Simulation summary

According to r2SCAN+rVV10, the ligand transfer F* + SnCl4 → Cl* + SnFCl3, which hands Cl to a top Al atom (originally bonded to 5 F) on α-AlF3(01-12) at its fivefold site (1.92 nm² cell) (remark: not checked against measurements; the ligand ends on another atom) has a reaction energy (from the separated reactants to the separated products) of 0.68 eV.